Calculated properties

Formula, Symmetry, Case, Method, Remark, Result
α-cristobalite SiO2(101) surface with 4.9 single silanols/nm², -, "etch step (*O)3GeF + HF(g) → (*O)2GeF2 + *OH (HF breaking the Ge-O back bond; Ge in place of the reacting Si atom), 1.63 nm² cell", rev-vdW-DF2//r²SCAN+rVV10, r2SCAN+rVV10 missed its lab check on barriers; a lower path may exist, forward barrier from the adsorbed state 1.32 eV; transition-state energy minus the sum of the isolated reactant energies 0.70 eV; reverse barrier 0.87 eV
CF2C(O)CC(CF3)O on Cu(111), -, -, rev-vdW-DF2, -, Bader charge on the adsorbate (net) -1.32 e; ΔΦ (after minus before adsorption) at one adsorbate per 1.41 nm² 0.64 eV; highest harmonic wavenumber of the adsorbate 1419 cm⁻¹
bare Mo(110) surface, -, "MoF6 adsorbed, 1.12 nm² cell", r²SCAN+rVV10, -, "closest F···Mo contact, F of the molecule to Mo of the surface 2.07 angstrom; nearest molecule-to-surface Mo-Mo distance 3.21 angstrom; adsorption-induced elongation of the molecule's longest-stretched Mo-F bond 13 %; sum of the Bader net atomic charges over the adsorbed molecule -1.64 e"
wurtzite GaN with La on 33.3% of the cation sites, -, "(0001) film at +1% biaxial strain, one quasi-random Ga32La16N48 cell, lowest unconstrained path found for polarization reversal in 48 formula units", HSE06 on r²SCAN+rVV10 geometries, not checked against measurements; the path passes a structure below both polar states, ΔE_sw (switching barrier) 25.2 meV per formula unit
hydroxylated monoclinic ZrO2(-111) facet bearing 4.5 bridging OH groups per square nanometer, -, "reaction Zr(NMe2)4 → Zr(NMe2)3* + NMe2* (Zr(NMe2)4 = tetrakis(dimethylamido)zirconium) at a full inhibitor layer of acetic acid (bound by AcOH + OH* → C2H3O2* + H2O; 4.5 per nm²), less one molecule per cell,, 1.33 nm² cell, gas at 10 Pa", transition-state theory on HSE06-D3(BJ)//r²SCAN+rVV10, "not checked against measurements; from a constrained structure, not a true saddle; with estimated vibrations", "log k (base 10, k in s⁻¹) for the surface reaction from the adsorbed state at 250 °C 0.0"
Ni4Hf3Ge4, "Immm, no. 71", "r2SCAN structure, axes a < b < c", LAK + Boltzmann transport with a constant mean free path, the same calculation in r2SCAN missed its lab check; so anisotropic that a polycrystal's value can lie far from the mean, "295 K Hall concentration (unsigned, from the mean Hall coefficient) 0.677 ×10²² cm⁻³; Hall mobility μ_H at 295 K per nanometer of mean free path 2.37 cm²/(V s)"
the aqueous cleavage of the Si-N bond of Si(NH2)2F-NHSiH3 (a cluster model of silicon nitride) by OH⁻, -, "2 further explicit waters, etchant at 1 mol/L, associative path", PBE0-D3(BJ)/SMD//B3LYP-D4, this method missed its lab check, "G_rel of the reactant complex (RC) at 25 °C, with the infinitely separated reactants set to zero 24.2 kJ mol⁻¹; ΔG‡(TS1) vs. separated reactants (Si–O formation + H transfer, 25 °C) 53.8 kJ mol⁻¹; Gibbs free energy of the first intermediate (adduct) relative to the separated reactants at 25 °C -10.5 kJ mol⁻¹; relative free energy of the second transition structure (H transfer) at 25 °C, with the sum of the isolated reactants set to zero 24.4 kJ mol⁻¹; ΔG(IM2) relative to isolated reactants (adduct, T = 25 °C) 23.9 kJ mol⁻¹; relative Gibbs energy of TS3 (Si-N scission and H transfer, 25 °C, separated reactants = 0) 25.9 kJ mol⁻¹"
an O vacancy holding one H in amorphous Ga-Zn oxide (Ga:Zn = 1:2), -, "charge -1, with H bonded to Zn at 1.56 Å, and 2.84 Å from the nearest O", r2SCAN, a learned potential made the glass; this method's wavenumbers just missed their lab check, frequency of the highest harmonic H mode 1752 cm⁻¹; q_Bader(H) -0.37 e
Rh(C2H5)(CO)2 on Rh(111), -, -, rev-vdW-DF2, -, minimum Rh(ads)-Rh(surf) bond distance 2.56 angstrom; nearest-neighbour C_ads–Rh_surf distance 1.98 angstrom; largest Rh-C bond length inside the adsorbate 2.38 angstrom; C-C bond length of the adsorbed species 1.49 angstrom; Rh–H bond length in the adsorbate 1.92 angstrom; C–H bond length in the adsorbate 1.17 angstrom
amorphous In-Ga-Zn oxide (In:Ga:Zn = 3:1:1), -, "O atom (bonded to 3 In; 2.64 Å from the defect) at an O vacancy holding two H (charge 0; as two H on metals; the missing O was bonded to 3 In; nearest metals In at 2.0 Å, In at 2.2 Å, In at 2.5 Å, Zn at 2.6 Å and In at 3.6 Å)", r2SCAN, such values missed their lab check; a learned potential made the glass, ¹⁷O quadrupolar coupling constant C_Q 5.15 MHz; electric field gradient asymmetry parameter 0.33
dipolar dissociation (DD) channel e⁻ + HCN → [CH]⁻ + N⁺ + e⁻ (gas phase), -, parent molecule: hydrogen cyanide, PBE0-D3(BJ)//ωB97X-D3(BJ), not checked against measurements, "E_th (thermochemical, 0 K) 22.92 eV"
polar orthorhombic (Pca21) Hf0.25Zr0.75O2 with Ba on 6.25% of the cation sites and compensating vacancies on 3.12% of the O sites, -, "stress-free, one quasi-random Zr23Hf7Ba2O62 cell, single domain, axis 1 the long one and 3 along the polarization as counted from fluorite", r²SCAN+rVV10, not checked against measurements, piezoelectric coefficient e33 -1.65 C/m2; piezoelectric coefficient e31 -1.57 C/m2; piezoelectric coefficient e32 -2.13 C/m2; piezoelectric coefficient e15 -0.33 C/m2; piezoelectric coefficient e24 0.50 C/m2
"antipolar orthorhombic (Pbca) ZrO2 with Ge on 12.5% of the cation sites, with the dopants filling adjacent cation planes in turn, normal to the polar phase's a axis", -, "stress-free, Zr28Ge4O64 cell", r²SCAN+rVV10, not checked against measurements, "energy difference from the polar Pca2_1 phase, E − E(Pca2_1) 31.3 meV per formula unit"
the aqueous cleavage of the Ge-O bond of Ge(OH)3-OGeH3 (a cluster model of GeO2) by HF2⁻, -, "3 further explicit waters, etchant at 1 mol/L, associative path", r²SCAN-D4/SMD//B3LYP-D4, this method missed its lab check, ΔG of the product complex vs. separated reactants (25 °C) -15.7 kJ mol⁻¹
NiCl2(10-14) surface, -, "reaction Ni(THF)2* + 2 Cl* → Ni vacancy + NiCl2(THF)2(g) at a top Ni atom (originally bonded to 5 Cl), 1.44 nm² cell", r²SCAN+rVV10, not checked against measurements, ΔE_des of the etch product 2.50 eV
the gas-phase reaction TaF5 → TaF4 + F, -, -, a collision-limit estimate on CCSD(T)//PBE0-D3(BJ), not checked against measurements, log10 of an upper bound on the high-pressure rate constant in s⁻¹ at 200 °C -46.7; log10 of an upper bound on the high-pressure rate constant in s⁻¹ at 300 °C -35.4; log10 of an upper bound on the high-pressure rate constant in s⁻¹ at 400 °C -27.5